uncharged OV defect in a (+0.8, +0.8, 0)%-strained 3C-SiC crystal | ΔSCF r2SCAN with Berry-phase dipoles | Stark dipole Δμz: -0.671 D
diamond NV⁻ center under an applied strain of (+2, +2, +2)% | ΔSCF r2SCAN with Berry-phase dipoles | Stark dipole Δμz: 1.89 D